Computed values

compound & space group & functional & bulk modulus [GPa] & experimental value \\
\hline
okayamalite (Ca$_{2}$SiB$_{2}$O$_{7}$) & - & r²SCAN & 155 & - \\
VSbO5 & P212121 & r2SCAN+rVV10 & 50 & - \\
AgCu2TaTe2S2 & I-4m2 & r²SCAN & 33 & - \\
LaY$_{3}$N$_{4}$ & No. 129 & r²SCAN & 130 & - \\
MgCuZn & No. 74 & r²SCAN & 93 & MgCuZn (phase not stated): bulk modulus 58 GPa \\
CaBe2Ge2-type PrNi$_{2}$As$_{2}$ & - & r²SCAN & 127 & - \\
CdMnSiO5 & C2/c & r²SCAN & 150 & - \\
V5W4S & Cmcm & r²SCAN & 249 & - \\
Ga$_{3}$PSe$_{3}$ & No. 20 & r2SCAN+rVV10 & 52 & - \\
pyrochlore Ca$_{2}$Ru$_{2}$O$_{7}$ & - & r2SCAN+rVV10 & 172 & - \\
SrCuGa & No. 62 & r²SCAN & 50 & - \\
BaCa$_{3}$Os$_{6}$Si$_{6}$ & No. 99 & r²SCAN & 43 & - \\